A sheet of Ge4SeS3 was studied in HSEsol (remark: doubtful: it includes the strain energy of another functional's geometry), where its energy of mixing from GeSe and GeS as such sheets equals 4.298 meV/atom.